{"formula": "Mg6Sb3As", "sg": "R-3m", "xc": "PBEsol", "remark": "doubtful: the cell and its end members may not have kept one structure", "mixing enthalpy with respect to Pn3̄m Mg₃As₂ and Pn3̄m Mg₃Sb₂ [meV atom⁻¹]": 3.697}